According to TASK, the (100) surface of tetragonal Pt-Ni-Ga compound PtNi2Ga (I-4m2) (thickness t = 5.6 Å) has a work function of 4.61 eV.
At the r2SCAN meta-GGA level, Nb2V2B3 (C2/m) shows a volume of 12.3 Å³ per atom.
At the vdW-DF level, trigonal LaPtSbO6 (P312) shows a theoretical widest gap near the Fermi level of 2.400 eV and a theoretical gap between filled and empty levels of 2.400 eV.
At the MACE-MPA-0 (machine-learned potential) level, Ba2Ge2As3P (C2) shows a bulk modulus of 42 GPa.
According to AM05, a neutral Cs vacancy defect (Vac(Cs)) (site 2 of 2) in tetragonal Cs2BrClF2 (I4mm) (supercell size: 30 atoms, reference: pure elements) (remark: doubtful: it includes the strain energy of another functional's geometry) has a defect formation energy of 5.44 eV.
According to DFT (PBEsol), the (110) surface of orthorhombic cadmium mercury sulfide (Cd3HgS4) (Pmn2_1) (thickness t = 10.8 Å) has a surface energy of 0.34 J/m².
At the DFT (PBEsol) level, a (110) film of CoFe (about 8 Å thick) shows a net moment of 2.21 μB per atom.
According to vdW-DF3-opt2, a thin (010)-oriented layer of CdGeN2 (thickness ≈ 14 Å, indices referred to the ordered cell, Mg substituted for the outermost Cd) has an ionization potential of 5.74 eV.
At the HSE06 hybrid DFT level, a neutral Ta vacancy defect (Vac(Ta)) in trigonal barium scandium tantalum oxide (Ba3ScTa2O9) (P-3m1) (supercell size: 30 atoms) shows a density of states within about 0.4 eV of the Fermi level of 0.382 states/eV per atom.
At the DFT (PBEsol) level, the (010) surface of orthorhombic W-Mo-Ni compound W3Mo2Ni (Amm2) (thickness t = 6.4 Å) shows a density of states within about 0.2 eV of the Fermi level of 0.848 states/eV per atom.
At the HSE06 hybrid DFT level, the (101) surface of tetragonal silver mercury iodide (Ag2HgI4) (I-42m) (thickness t = 11.3 Å) shows an ionization potential of 6.60 eV.
At the DFT (PBEsol) level, orthorhombic zirconium titanium nickel germanide (Zr2TiNi4Ge4) (Immm) shows a theoretical band gap of 0.00 eV.
At the r2SCAN meta-GGA level, a Si substitutional on Ge (Si(Ge)) in rhombohedral yttrium rhodium germanide (Y2Rh3Ge) (R-3m) (on 1 of 4 sublattice sites) shows a substitution energy of -0.48 eV.
At the r2SCAN meta-GGA level, monoclinic GaAl4N2P3 (Cm) shows a volume of 16.3 Å³ per atom.
According to DFT (PBEsol), DyAgSb2 (P4/nmm) has a density of states within about 0.2 eV of the Fermi level of 1.972 states/eV per atom, a spin polarisation near the Fermi level of -83.64 % and a largest spin moment on one atom of 4.689 μB.
At the PET-OMat-S (machine-learned potential) level, cubic Mo-Co-Ir compound Mo12CoIr3 (Fm-3) shows a shear modulus (Hill average) of 83.81 GPa, a Young's modulus (Hill average) of 227.2 GPa, a highest zone-centre vibration of the computed cell of 271.2 cm⁻¹, an energy of mixing from Mo3Ir and Mo3Co in the Pm-3n structure of -0.326 meV/atom, a Poisson's ratio (Hill average) of 0.355 and a longitudinal speed of sound in a polycrystal of 5.538 km/s.